Computed values

At the r2SCAN level, ZnRu3V2 (P4/mmm) shows an avg. Bader vol. (V) of 8.9 Å3, an avg. Bader vol. (Ru) of 17.0 Å3 and an avg. Bader vol. (Zn) of 11.3 Å3.
According to r2SCAN+rVV10, SnSiSe3 (P-31m) has a resistivity–mean free path product along the worst axis of 40.0 ×10⁻¹⁶ Ω m².
According to r2SCAN+rVV10, BiY2 (Pnma) has a Fermi-level density of states g(E_F) in the presence of SOC of 0.52 per eV per atom.
According to r2SCAN, CaIrZnGa (Cmc21) has a real part of the dielectric constant at a wavelength of 633 nm of -11 and an ε_2 at 633 nm of 22.
At the r2SCAN level, Li2KAsS4 (I-42m) shows an energy separation between the two highest valence bands of 0.02 eV.
At the r2SCAN level, In4PdIrSc2 (Amm2) shows a volume-specific absorption cross-section σ_abs/V of a small sphere in H₂O (400–700 nm) of 15 μm²/μm³ and a volume-specific absorption cross-section σ_abs/V of a small sphere in H₂O (700–1350 nm) of 5.5 μm²/μm³.
At the r2SCAN level, Ga9Ru5Y2 (I4/mmm) shows a CIELAB lightness L* of 76, an a* coordinate in CIELAB color space of 0.00, a color parameter b* of 5 and a CIELAB chroma C* of 5.
According to r2SCAN+U shifted to the HSE06 gap, Cr4OF11 (P1) has a theoretical absorption edge offset above E_g of 0.04 eV, an optical absorption edge at 10 μm⁻¹ (direct transitions only) of 3.03 eV, an absorption coefficient at 589 nm from direct transitions of 0.00 per μm and an ideal solar cell efficiency for a 0.5 μm thick absorber with direct absorption only of 5.6 %.